{"compound": "Sc7C2O6", "space_group": "R-3m", "method": "r2SCAN", "weighted surface energy of the Wulff shape [J/m^2]": 0.67, "area fraction of the dominant facet family in the Wulff shape [%]": 66, "degree of flatness of the equilibrium particle shape": 4.12, "elongation of the Wulff shape": 1, "equilibrium morphology sphericity": 0.64, "formation energy of a 5 nm nanoparticle [eV atom⁻¹]": -2.702}
{"compound": "alpha-MoO3", "space_group": "Pnma", "method": "r2SCAN+rVV10", "weighted surface energy of the Wulff shape [J/m^2]": 0.50, "area fraction of the dominant facet family in the Wulff shape [%]": 40, "degree of flatness of the equilibrium particle shape": 1.15, "elongation of the Wulff shape": 1.13, "equilibrium morphology sphericity": 0.90, "formation energy of a 5 nm nanoparticle [eV atom⁻¹]": -1.996}
{"compound": "NiAs-type lanthanum monoiodide", "system": "face: (0 0 1)", "method": "r2SCAN+rVV10", "weighted surface energy of the Wulff shape [J/m^2]": 0.67, "area fraction of the dominant facet family in the Wulff shape [%]": 51, "degree of flatness of the equilibrium particle shape": 1, "elongation of the Wulff shape": 1, "equilibrium morphology sphericity": 0.95, "formation energy of a 5 nm nanoparticle [eV atom⁻¹]": -1.121}
{"compound": "SrAg2SiS4", "space_group": "I-42m", "system": "face: (0 0 1)", "method": "r2SCAN+rVV10", "weighted surface energy of the Wulff shape [J/m^2]": 0.53, "area fraction of the dominant facet family in the Wulff shape [%]": 50, "degree of flatness of the equilibrium particle shape": 1, "elongation of the Wulff shape": 1.12, "equilibrium morphology sphericity": 0.90, "formation energy of a 5 nm nanoparticle [eV atom⁻¹]": -0.927}
{"compound": "KCaAs", "space_group": "P4/nmm", "method": "r2SCAN", "weighted surface energy of the Wulff shape [J/m^2]": 0.37, "area fraction of the dominant facet family in the Wulff shape [%]": 67, "degree of flatness of the equilibrium particle shape": 2.01, "elongation of the Wulff shape": 1, "equilibrium morphology sphericity": 0.83, "formation energy of a 5 nm nanoparticle [eV atom⁻¹]": -0.929}
{"compound": "Zr2Ge2SbTe", "space_group": "P4mm", "method": "r2SCAN", "weighted surface energy of the Wulff shape [J/m^2]": 0.76, "area fraction of the dominant facet family in the Wulff shape [%]": 48, "degree of flatness of the equilibrium particle shape": 2.27, "elongation of the Wulff shape": 1, "equilibrium morphology sphericity": 0.82, "formation energy of a 5 nm nanoparticle [eV atom⁻¹]": -0.603}
{"compound": "chalcopyrite zinc germanium phosphide", "method": "r2SCAN", "weighted surface energy of the Wulff shape [J/m^2]": 0.94, "area fraction of the dominant facet family in the Wulff shape [%]": 35, "degree of flatness of the equilibrium particle shape": 1, "elongation of the Wulff shape": 1.02, "equilibrium morphology sphericity": 0.96, "formation energy of a 5 nm nanoparticle [eV atom⁻¹]": -0.144}
{"compound": "CsMn6Ir4As2", "space_group": "I4/mmm", "method": "r2SCAN", "weighted surface energy of the Wulff shape [J/m^2]": 0.68, "area fraction of the dominant facet family in the Wulff shape [%]": 70, "degree of flatness of the equilibrium particle shape": 4.51, "elongation of the Wulff shape": 1, "equilibrium morphology sphericity": 0.65, "formation energy of a 5 nm nanoparticle [eV atom⁻¹]": -0.371}
{"compound": "Zn5SnS6", "space_group": "C2/m", "method": "r2SCAN+rVV10", "weighted surface energy of the Wulff shape [J/m^2]": 0.46, "area fraction of the dominant facet family in the Wulff shape [%]": 51, "degree of flatness of the equilibrium particle shape": 1.97, "elongation of the Wulff shape": 1.16, "equilibrium morphology sphericity": 0.80, "formation energy of a 5 nm nanoparticle [eV atom⁻¹]": -0.781}
{"compound": "Sr5Bi3", "space_group": "P6_3/mcm", "system": "face: (0 0 1)", "method": "r2SCAN+rVV10", "weighted surface energy of the Wulff shape [J/m^2]": 0.67, "area fraction of the dominant facet family in the Wulff shape [%]": 27, "degree of flatness of the equilibrium particle shape": 1.14, "elongation of the Wulff shape": 1, "equilibrium morphology sphericity": 0.97, "formation energy of a 5 nm nanoparticle [eV atom⁻¹]": -0.899}
{"compound": "RbCa2Ta3O10 (rubidium calcium tantalate)", "space_group": "P2_1/c", "method": "r2SCAN", "weighted surface energy of the Wulff shape [J/m^2]": 0.57, "area fraction of the dominant facet family in the Wulff shape [%]": 64, "degree of flatness of the equilibrium particle shape": 3.61, "elongation of the Wulff shape": 1, "equilibrium morphology sphericity": 0.69, "formation energy of a 5 nm nanoparticle [eV atom⁻¹]": -3.095}
{"compound": "YO(OH)", "space_group": "I4/m", "method": "r2SCAN", "weighted surface energy of the Wulff shape [J/m^2]": 0.44, "area fraction of the dominant facet family in the Wulff shape [%]": 77, "degree of flatness of the equilibrium particle shape": 1, "elongation of the Wulff shape": 2.57, "equilibrium morphology sphericity": 0.79, "formation energy of a 5 nm nanoparticle [eV atom⁻¹]": -2.715}